{"formula": "VW₃S₇Te", "sg": "P3m1, no. 156", "xc": "TASK", "net magnetic moment [μB per atom]": 0.1}
{"formula": "Fe₇Pd", "sg": "I4/mmm, no. 139", "xc": "HSE", "remark": "doubtful: it relaxed to a cell whose proportions differ from the given one's by over 8%", "net magnetic moment [μB per atom]": 2.8}
{"formula": "MnAsS₄", "sg": "C2/m, no. 12", "case": "120° spin spiral", "xc": "LDA", "net magnetic moment [μB per atom]": 0.0}
{"formula": "SrBiFeTiO₆", "sg": "R3, no. 146", "xc": "GGA-PBEsol", "remark": "not the ground state", "net magnetic moment [μB per atom]": 0.5}
{"formula": "NiRh₃Co₄", "sg": "P4mm, no. 99", "case": "ε = -2.25% along [110], all other strain components zero", "xc": "GGA-PBEsol", "net magnetic moment [μB per atom]": 0.9}
{"formula": "Nb₅CrMn₄", "sg": "P4/mmm, no. 123", "case": "-1.5% isotropic strain within the (001) plane", "xc": "r²SCAN", "remark": "doubtful: the run may have ended in a false, metastable or unconverged electronic or spin state", "net magnetic moment [μB per atom]": 0.0}
{"formula": "Mg₃ZnV₂O₈", "sg": "R3̄m, no. 166", "case": "uniaxial strain ε = +2.4% along [0001]", "xc": "r²SCAN", "net magnetic moment [μB per atom]": 0.1}
{"formula": "AgCo₄Ni₃", "sg": "P3m1, no. 156", "case": "-2.25% isotropic strain within the (0001) plane", "xc": "AM05", "net magnetic moment [μB per atom]": 1.0}
{"formula": "H₄CuO₂Cl₂", "sg": "Pmna, no. 53", "case": "at p = 5 GPa", "xc": "TASK", "net magnetic moment [μB per atom]": 0.1}
{"formula": "Ti₂CrPt₉", "sg": "P4/mmm, no. 123", "xc": "r²SCAN", "net magnetic moment [μB per atom]": 0.3}
{"formula": "Ba₆Ni₅O₁₅", "sg": "R32, no. 155", "case": "at p = 6 GPa", "xc": "BEEF-vdW", "net magnetic moment [μB per atom]": 0.1}
{"formula": "Mg₃CoO₆", "sg": "R3̄, no. 148", "case": "at the lattice parameters of Mg₃IrO₆", "xc": "GGA-PBEsol", "net magnetic moment [μB per atom]": 0.3}
{"formula": "Al₅MoRh₄", "sg": "P4/mmm, no. 123", "case": "at the lattice parameters of Ti₅MoRh₄", "xc": "r²SCAN", "net magnetic moment [μB per atom]": 0.1}
{"formula": "GdAg₂In", "sg": "Fm3̄m, no. 225", "case": "[110]–[001] shear strain: +2.25%", "xc": "r²SCAN", "net magnetic moment [μB per atom]": 1.8}
{"formula": "CaYFe₂O₅", "sg": "P4/mmm, no. 123", "xc": "r²SCAN", "net magnetic moment [μB per atom]": 0.9}
{"formula": "TiCoNiAl", "sg": "F-43m", "xc": "WC", "remark": "doubtful", "net magnetic moment [μB per atom]": 0.2}